First-principles data

Formula  System  Method  Remark  Result
CH$_3$C(CH$_3$)NCCH$_2$_ads → CH$_3$C(CH$_2$)NCCH$_2$_ads + H_ads on silicon-terminated CoSi$_2$(111)  -  r2SCAN+rVV10//rev-vdW-DF2  not checked against measurements  reaction energy with each species adsorbed separately 0.03 eV
SiCl$_2$I* dissociation to SiCl$_2$* + I* on Ni-terminated δ-Ni$_2$Si(100) (cell axes ordered b < a < c)  -  optB88-vdW//rev-vdW-DF2  not checked against measurements; a bond is so stretched that an adsorbate may be little more than its pieces  reaction energy with each species adsorbed separately -0.26 eV
dissociation of adsorbed CO$_2$ into adsorbed CO and adsorbed O on the Ru/Si-terminated (110) surface of CsCl-type RuSi  -  optB88-vdW//rev-vdW-DF2  not checked against measurements  reaction energy with each species adsorbed separately -1.07 eV
the reaction CHCCH* → CHC* + CH* on Al-terminated RuAl(100)  -  rev-vdW-DF2  not checked against measurements  reaction energy with each species adsorbed separately 1.02 eV
CCCC* dissociation to CCC* and C* over Si-terminated tetragonal MoSi$_2$ (112)  -  RPBE//rev-vdW-DF2  not checked against measurements; the surface itself rearranges  reaction energy with each species adsorbed separately 0.27 eV
amorphous Si3N4 with 4.3 NH2 and 4.3 NH per nm²  etch step (*N)Si(OH)3 + H2O(g) → *NH + Si(OH)4(g) (H2O breaking the last Si-N back bond; once the site has reacted with 2 H2O), at the Si that starts bonded to O at 1.62, O at 1.64, O at 1.64 and N at 1.75 Å, whose 1.75 Å bond breaks, 1.16 nm² cell  HSE06-D3(BJ)//r2SCAN+rVV10 with a CCSD(T) cluster correction  not checked against measurements; its edge-sharing tetrahedra may be unusually reactive; one patch of a glass that a learned potential made; one site of one small amorphous model; the surface is metastable, as it has a lower form  overall reaction energy (isolated reactants to isolated products) 0.11 eV; reaction energy ΔE$_r$ (free reactants to adsorbed products, desorption excluded) -1.05 eV; desorption energy E$_{des}$ of the volatile product 1.16 eV
the reaction CH2CCHCCH* + O* → CHCCHCCH* + OH* on Mo(321)  -  RPBE//rev-vdW-DF2  not checked against measurements  reaction energy with each species adsorbed separately 0.33 eV
reaction CoCp(CO)2* → CoCp(CO)* + CO* on Co/Si-terminated CoSi(100)  -  optB88-vdW//rev-vdW-DF2  this method puts whole depositions too far uphill  reaction energy with each species adsorbed separately -1.16 eV
H-transfer step from adsorbed BHF$_2$ to the Ru(0001) surface, BHF$_2$* → BF$_2$* + H*  -  RPBE//rev-vdW-DF2  not checked against measurements  reaction energy with each species adsorbed separately -0.12 eV
a-SiBCN (8 at.% H, Si$_{28}$B$_{24}$N$_{54}$C$_8$H$_{10}$ supercell)  reaction B-N + H2O → B-OH + H-N of one molecule with one B-N bond, one reaction site selected for a low transition state, bond length 1.45 Å, 3 N on the attacked B, 1 H and 2 B on the leaving N, angles to that bond at N of 104° and 118°  r2SCAN+rVV10  this method missed its lab check on reaction energies; the glass is a bond-switching model; this glass's gap and easiest reactions may be those of defects; the attacked bond doesn't fully break  ΔE$_r$ with respect to the isolated gas molecule and the empty glass host (exothermic if < 0) -2.17 eV
reaction Ta((CH3)3CN)(N(CH3)2)2* → Ta((CH3)3CN)(N(CH3)2)* + N(CH3)2* on Al-terminated Al3Ta(110)  -  optB88-vdW//rev-vdW-DF2  this method puts whole depositions too far uphill  reaction energy with each species adsorbed separately -0.33 eV
amorphous Ta$_2$O$_5$ with 4.7 OH/nm²  reaction O-H* + Hf(NEtMe)4 → O-Hf(NEtMe)3* + HNEtMe (Hf(NEtMe)4 = tetrakis(ethylmethylamido)hafnium), 1.27 nm² of surface per supercell  rev-vdW-DF2//r2SCAN+rVV10  not checked against measurements; one patch of a glass that a learned potential made; the slab has a lower form  reaction energy to the adsorbed products, relative to the separated reactants -2.62 eV; overall reaction energy, separated reactants to separated products -1.71 eV; desorption energy E$_{des}$ of the gas-phase product 0.91 eV